r²SCAN+rVV10 run on borophosphosilicate glass with three B and two P to 14 Si (modelled as Si28B6P4O75), reaction B-O + H2O → B-OH + H-O of one molecule with one B-O bond, at one 1.35 Å bond picked as typical, with the attacked B bonded to 3 O, and the leaving O to 1 B and 1 Si at an angle of 142° to the bond, in the product (remark: the glass is a bond-switching model) finished: distance from the attacked B to the leaving O = 2.56 Å, distance from the attacked B to the molecule's O = 1.35 Å, distance from the molecule's O to the transferred H = 3.55 Å, distance from the leaving O to the transferred H = 0.97 Å
r²SCAN+rVV10 run on borosilicate glass (Si₃₀B₈O₇₂ model, Si:B = 15:4), reaction B-O + NH3 → B-NH2 + H-O of one molecule with one B-O bond, at one 1.37 Å bond picked for a low product, with the attacked B bonded to 3 O, and the leaving O to 2 B at an angle of 130° to the bond, in the product (remark: the glass is a bond-switching model) finished: distance from the attacked B to the leaving O = 4.04 Å, distance from the attacked B to the molecule's N = 1.41 Å, distance from the molecule's N to the transferred H = 3.23 Å, distance from the leaving O to the transferred H = 0.97 Å